Computed values

Crystal & Symmetry & Case & Theory & Remark & Result & experiment \\
\hline
α-cristobalite SiO$_{2}$(101) slab bearing 4.9 single silanols (≡Si-OH) per square nanometer of surface & - & band of the O-H stretch of weakly hydrogen-bonded OH bonded to Si (the lower in wavenumber of 2 such; one mode per cell) at the reacting site after the step O-SiMe3* + MoO2Cl2 → O-MoO2Cl* + SiMe3Cl (earlier: SiMe3(NMe2) binds at O-H and loses NMe2 as HNMe2), supercell cross-section 1.6 nm² & r2SCAN+rVV10 & such values missed their lab check in r2SCAN+rVV10; the product may have lower forms; rough for a hydrogen-bonded group & anharmonic frequency (Morse estimate) 3550 1/cm & - \\
m-hafnium oxide & - & pair made of a nitrogen interstitial and a tantalum substitutional on hafnium (N$_\text{i}$–Ta$_\text{Hf}$), charge +1, spin 1/2, about C1 symmetry, nucleus: Ta with 7 O at 2.00 to 2.27 Å and 1 N at 2.10 Å, part of the defect, 2.1 Å from the atom with the most spin & PBEsol on HSE06 geometries & transition-metal guests' couplings missed their lab check; this charge is never the stable one; the PAW potential made test molecules' isotropic parts too large; the isotropic part lacks core polarization & isotropic hyperfine coupling constant of ¹⁸¹Ta -33.7 MHz & - \\
Ta$_{2}$N (ditantalum nitride) & #164 & free-standing (0001) slab, 2.45 nm thick,, 15 atomic planes, Ta termination top and bottom, bulk-truncated d$_{12}$(Ta–N) = 1.26 Å, 300 K, I ∥ [1-100] & r2SCAN & not checked against measurements & ballistic electrical conductance per unit width with a rigid -0.2 eV shift of the Fermi level 15.9 G₀/nm; ballistic electrical conductance per unit width with a rigid -0.1 eV shift of the Fermi level 16.2 G₀/nm; ballistic electrical conductance per unit width with a rigid +0.1 eV shift of the Fermi level 16.1 G₀/nm; ballistic electrical conductance per unit width with a rigid +0.2 eV shift of the Fermi level 16.6 G₀/nm & - \\
CoCl$_{2}$(10-14) with a single extra CoCl$_{2}$ formula unit & - & reaction Co* + 2 Cl* + 2 HI(g) → CoI2(g) + 2 HCl(g) at the added Co atom (originally bonded to 4 Cl), 1.49 nm^2 surface supercell & RPBE//r2SCAN+rVV10 & r2SCAN+rVV10 missed its lab check on which materials etch; its electronic state is in doubt & overall reaction energy, normalised to the number of atoms removed -0.10 eV & - \\
zinc-blende AlAs & F-43m & C on As's site, charge -1, Td symmetry, local vibrational mode: the 2nd highest of 4, mostly of atoms other than the defect's C, 3-fold degenerate, in a phonon gap & HSE06 at r2SCAN's lattice & its lab check passed, but had no case like this & ω$_{harm}$ (64-site cell, 1 k-point) 312 1/cm & - \\
amorphous In-Zn-O with In:Zn = 1:3 & - & O atom (bonded to 5 Zn; 2.96 Å from the defect) at interstitial H (charge -1; as H on metal; nearest metals Zn at 1.5 Å, Zn at 1.8 Å, Zn at 2.1 Å, Zn at 2.7 Å and Zn at 3.1 Å) & HSE06 on r2SCAN geometries & such values missed their lab check; a learned potential made the glass; usually not the lowest form at this charge & ¹⁷O quadrupolar coupling constant C_Q 1.87 MHz & - \\
corundum (alumina) & - & pair made of a calcium substitutional on aluminum and a calcium substitutional on aluminum (CaAl–CaAl), charge -1, spin 1/2, about C1 symmetry, nucleus: Ca with 6 O at 2.05 to 2.40 Å, part of the defect, 2.22 Å from the atom with the most spin & r2SCAN on HSE06 geometries & the isotropic part lacks core polarization & ⁴³Ca Fermi contact coupling 3.98 MHz; anisotropic ⁴³Ca hyperfine constant b (A∥ = a + 2b) -0.49 MHz & - \\
monoclinic zirconia & #14 & pair made of a germanium substitutional on zirconium and a chlorine substitutional on oxygen (GeZr–ClO), q = 0, S = 1/2, 3-fold coordinated O site with a mean Zr–O distance of 2.09 Å, approximate C1 symmetry & PBEsol on HSE06 geometries & this charge is never the stable one & total chlorine spin population 0.09 electrons; total germanium spin population 0.38 electrons; total oxygen spin population 0.41 electrons; total zirconium spin population 0.11 electrons & - \\
amorphous In-Ga-Zn oxide (In:Ga:Zn = 5:1:3) & - & O atom (bonded to 3 In and 1 Ga; 3.04 Å from the defect) at an O vacancy holding two H (charge +2; as one H on metal and a hydroxyl; the missing O was bonded to 2 In and 2 Zn; nearest metals In at 1.9 Å, Zn at 2.1 Å, Zn at 2.2 Å, In at 2.6 Å and Zn at 3.7 Å) & LAK on r2SCAN geometries & such values missed their lab check; a learned potential made the glass & ¹⁷O quadrupolar coupling constant C_Q -1.44 MHz & - \\
gaseous Si(OMe)3(O2CH) & - & name: (formato)trimethoxysilane & G0W0@ωB97X-D3(BJ)//ωB97X-D3(BJ) & - & ionization energy of occupied level 1, counted from the highest, degenerate levels grouped 11.2 eV; ionization energy of occupied level 2, counted from the highest, degenerate levels grouped 11.3 eV; ionization energy of occupied level 3, counted from the highest, degenerate levels grouped 11.6 eV; ionization energy of occupied level 4, counted from the highest, degenerate levels grouped 12.0 eV; ionization energy of occupied level 5, counted from the highest, degenerate levels grouped 12.4 eV; ionization energy of occupied level 6, counted from the highest, degenerate levels grouped 12.8 eV & - \\
bare (110)-oriented Mo & - & band of the symmetric C-H stretch of CH3 bonded to Si (one mode per cell) at the reacting site before the step Cl* + SiMe3* → SiMe3Cl (earlier: SiMe3Cl dissociates at its bond to Cl), supercell cross-section 1.1 nm² & rev-vdW-DF2 & - & average length of the stretching bonds 1.104 Å & - \\
interstitial hydrogen in amorphous indium gallium zinc oxide (In:Ga:Zn = 2:1:3) & - & 162-atom model no. 3, E$_{F}$ = E$_{CBM}$, chemical potential from ½H$_{2}$ & r2SCAN & a learned potential made the glass; the activation energy is too high, to judge by measurements & ΔE$_{f}$(min) + ΔE$_{m}$(long-range) for charge state +1 -0.01 eV & - \\
a free-standing (100) film of 8 cation layers cut from tetragonal (P42/nmc) Hf0.5Zr0.5O2 & - & indexed on a 3.6 × 3.6 × 5.2 Å cell, Hf and Zr in alternate planes, with 1 HF taken up on each face per 37 Å² cell & r2SCAN+rVV10 & not checked against measurements; it may have no barrier to the lower form; only metastable & (d_1,2 − d$_{bulk}$)/d$_{bulk}$ for cation planes numbered from the surface (mean over both sides of the slab) -18.6 %; (d_2,3 − d$_{bulk}$)/d$_{bulk}$ for cation planes numbered from the surface (mean over both sides of the slab) 13.7 %; (d_3,4 − d$_{bulk}$)/d$_{bulk}$ for cation planes numbered from the surface (mean over both sides of the slab) -7.9 %; (d_4,5 − d$_{bulk}$)/d$_{bulk}$ for cation planes numbered from the surface (mean over both sides of the slab) 7.4 % & - \\
Pt (platinum) & #225 & (223) slab, off-cut from (111), not reconstructed & RPBE on rescaled PBEsol geometries & not checked against measurements & work function 5.45 eV & Pt (Fm-3m): work function 5.65 eV (thermionic) \\
Si–O bond cleavage in Si(OH)F$_{2}$-OSiH$_{3}$ (a cluster model of SiO$_{2}$) by H$_{3}$PO$_{4}$ in aqueous solution & - & 1 extra explicit H2O, 1 M etchant, associative mechanism & LC-ωPBE-D3(BJ)/SMD//B3LYP-D4 & this method missed its lab check; the change with temperature is unreliable & base-10 logarithm of the per-bond Eyring rate in s⁻¹ at 80 °C and an etchant concentration of 1 mol L⁻¹ 3.3; base-10 logarithm of the per-bond Eyring rate in s⁻¹ at 160 °C and an etchant concentration of 1 mol L⁻¹ 3.3 & - \\
interstitial Zn in amorphous La$_{2}$O$_{3}$ & - & q = 0, average of the lowest-energy sites of the cells & HSE06 on r2SCAN geometries & not checked against measurements; a learned potential made the glass; charge or spin leaves the guest in some cells; the glass settled further in some cells & formation energy with μ_Zn set to the energy of an isolated Zn atom 0.17 eV & - \\
NbB$_{2}$ (niobium diboride) & #191 & chlorine interstitial (Cl$_\text{i}$), Cl at its most stable position, relative to Cl$_{2}$ gas & PBEsol on rescaled r2SCAN geometries & not checked against measurements; the real crystal is probably full of vacancies, unlike this ideal one; the small cell strains the interstitial, raising its energy & solution energy E$_{sol}$ excluding zero-point energy 11.04 eV; zero-point-corrected dissolution energy (zero-point term from r²SCAN) 11.11 eV & - \\
Ir growth on Ir(100) by thermal ALD with sequential exposures to Ir(hexafluoroacetylacetonate)(CO)$_{2}$ and N$_{2}$H$_{4}$ & - & doses: 10 Pa for 2 s then 100 Pa for 10 s, with 5 s purges, hfac: hexafluoroacetylacetonate & a mean-field microkinetic model on RPBE//rev-vdW-DF2 (worse than guessing on published processes) & this model missed its lab check; the model has no sink for the precursor's carbon, so any that stays limits growth; self-limited growth & net Ir gain per ALD cycle at a substrate temperature of 400 °C 1.9 atoms/nm² & - \\
an α-In2Se3-type monolayer of Al2SSe2 (Se-Al-S-Al-Se from the bottom) & - & in a form with sixfold metals and the middle anion off-centre, on its own relaxed lattice & r2SCAN & not checked against measurements & energy measured from that of the polar configuration 208.66 meV per 5-atom cell & - \\
GaN (gallium nitride) & - & pair made of a calcium substitutional on gallium and a boron substitutional on gallium (CaGa–BGa), spin-polarized, total moment 2 μB at charge state +1 and 1 μB at charge state 0 & HSE06 & the same atoms are lower as another defect & charge-state transition level (0/+) referenced to the VBM 0.05 eV; charge-state transition level (0/+) under the CBM 3.16 eV & - \\
amorphous oxide with a metal composition of In:Ga:Zn = 1:3:2 & - & O atom (of a hydroxyl; neighbours Ga at 1.86 Å (which has 4 O), Zn at 2.07 Å (5 O); H at 0.969 Å; 0.97 Å from the defect) at interstitial H (charge -1; as a hydroxyl; nearest metals Ga at 2.3 Å, Zn at 2.5 Å, Zn at 3.0 Å, In at 3.2 Å and Zn at 3.4 Å) & LAK ΔSCF on r2SCAN geometries & a learned potential made the glass; metals trap two of the electrons, and in HSE06 such forms are almost never as stable as charge +1; without the cell's charged background, about 0.2 eV higher per unit of positive charge & O 1s core-level shift (CLS) from the mean O binding energy in the pristine film 2.01 eV & - \\
splitting of surface-bound SiH$_{2}$Cl$_{2}$ into surface-bound SiH$_{2}$Cl and Cl on the Co/Si-terminated (100) face of CoSi already carrying 3.4 CH$_{2}$CHCH$_{2}$ adsorbates per square nanometer & - & cell cross-section 1.17 nm^2 & rev-vdW-DF2 & this method missed its lab check on clean surfaces' barriers; the layer rearranges into a higher form than its reference, and a lower one may exist; an adsorbed state may be short-lived; it may split as it lands; the saddle has no imaginary mode on a rigid slab & barrier height from the adsorbed reactant to the transition state 0.41 eV & - \\
NiAl (nickel monoaluminide) & #221 & scandium substitutional on aluminum (ScAl), chemical potentials bounded by the elemental phases or spontaneous vacancy formation, competing compounds not considered & RPBE on r2SCAN geometries & not checked against measurements & solution energy of Sc under Ni-rich conditions, relative to bulk Sc -0.76 eV; solution energy of Sc under Al-rich conditions, relative to bulk Sc 0.28 eV & - \\
galena (lead sulfide) & - & tin substitutional on sulfur (SnS) & r2SCAN+rVV10 with HSE06 band edges & spin-orbit coupling matters here, and is left out; a lower state may be missing; a charge may not be stable; this method missed its lab check & charge-state transition level (-/0) referenced to the VBM 0.36 eV; charge-state transition level (-/0) under the CBM 0.44 eV; charge-state transition level (2-/-) referenced to the VBM 0.38 eV; charge-state transition level (2-/-) under the CBM 0.43 eV & - \\
polar orthorhombic (Pca21) HfO2 with Sr on 6.25% of the cation sites and Ta on 12.5% of the cation sites & - & stress-free, one quasi-random Hf26Ta4Sr2O64 cell & r2SCAN+rVV10 & - & ECN of O 3.2; average length of bonds to O 2.120 Å & - \\
am-Ga$_{2}$O$_{3}$ & - & Ga atom (bonded to 5 O; 3.07 Å from the defect) at an O vacancy with one H 3.0 Å away (charge -1; as H on metal; the missing O was bonded to 3 Ga; the metals nearest to the vacant site are Ga at 1.0 Å, Ga at 1.8 Å, Ga at 2.5 Å, Ga at 3.0 Å and Ga at 3.2 Å) & r2SCAN & not checked against measurements; a learned potential made the glass; metals trap two of the electrons; includes a lasting rearrangement of the glass; without the cell's charged background, about 0.2 eV higher per unit of positive charge; with the core hole its sign may differ & initial-state contribution to the Ga 1s binding energy shift from the average over Ga atoms in the defect-free film -0.17 eV; initial-state ΔBE(Ga 1s) vs. the same atom without the defect -0.02 eV & - \\
dimerized Ge(100) (2×1) with a single Cl chemisorbed on every dimer atom & - & one impact of a neutral 25 eV Ar atom, along the normal, straight-in line passing 0.71 Å from Ge (z = −2.6 Å) and 1.29 Å from Ge (z = −4.0 Å), z from the top, slab at 0 K, depth convention positive below the host's highest atom & r2SCAN molecular dynamics & one trajectory, not a mean & total kinetic energy of the slab atoms after 270.4 fs 6.67 eV; total kinetic energy of the slab atoms after 480.4 fs 7.02 eV & - \\
amorphous Ga-Zn-O with Ga:Zn = 2:1 & - & O atom (bonded to 2 Ga and 2 Zn; 3.02 Å from the defect) at an O vacancy (charge +2; the missing O was bonded to 2 Ga and 1 Zn; nearest metals Ga at 2.0 Å, Ga at 2.3 Å, Zn at 2.5 Å, Ga at 3.1 Å and Ga at 3.4 Å) & HSE06 on r2SCAN geometries & such values missed their lab check; a learned potential made the glass; includes a lasting rearrangement of the glass & ¹⁷O quadrupolar coupling constant C_Q -4.13 MHz & - \\
reaction Al(C2H5)(EtCp)* → Al(EtCp)* + C2H5* on Al/Ru-terminated RuAl(110) & - & - & RPBE//rev-vdW-DF2 & an adsorbate's ring lies on the surface, and has nearly left its metal & barrier height from the adsorbed reactant to the transition state 0.83 eV & - \\
Al$_{3}$Hf & #139 & free-standing [100] nanowire (d = 0.81 nm), Al3Ti-type (D022), 12 atoms per axial period, composition Al$_{9}$Hf$_{3}$ & RPBE on rescaled r2SCAN geometries & functionals differ widely on its moments & N(E$_{F}$) 0.693 states/(eV atom) & - \\
oxygen-vacancy–nitrogen complex near the amorphous SiO$_{2}$/amorphous InGaZnO$_{4}$ interface (model no. 2) & - & within non-crystalline InGaZnO$_{4}$, 0.5 Å from interface no. 2 & HSE06 & one site in one model; the defect moves or rebonds away from this site; a lower structure may be missing; includes a wider rearrangement of the stack; an unsure charge correction; not checked against measurements & binding energy with respect to atomic N (positive = exothermic binding) at E$_{F}$ = E$_{V}$ of amorphous InGaZnO$_{4}$ 4.17 eV & - \\
the gas-phase protolysis Sn(CH3)I3 + HI → SnI4 + CH4 & - & - & CCSD(T)//ωB97X-D3(BJ) & - & molar reaction enthalpy Δ$_{r}$H at T = 298 K -99.9 kJ mol⁻¹ & - \\